{"compound": "tetragonal intermetallic Ba₂SrSc", "space_group": "#99", "method": "r2SCAN", "basal-plane ρλ [10⁻¹⁶ Ω m²]": 30.74}
{"compound": "Nb3Sb", "space_group": "Pm-3n", "system": "+1.2% biaxial strain in the (110) plane", "experimental value": "unstrained Nb3Sb (A15, Pm-3n): band gap 0 eV (a metal, no gap)", "method": "HSE06", "calculated band gap [eV]": 0.00}
{"compound": "tetragonal intermetallic Y₃PtAg₂", "space_group": "#123", "method": "HISS", "calculated band gap [eV]": 0.00}
{"compound": "tetragonal aluminum telluride (Al₂Te₃)", "space_group": "#109", "method": "PBEsol", "remark": "without LO-TO splitting", "highest optical phonon frequency at Γ [cm-1]": 389}